Calculated properties

the lithium actinium bismuth sulfide LiAc2BiS5 (space group Cmc21, #36) was studied in r2SCAN, where its average Bader volume of Li equals 3.5 Å^3, its average Bader volume of Bi equals 21.9 Å^3, its average Bader volume of Ac equals 24.1 Å^3 and its average Bader volume of S equals 29.3 Å^3.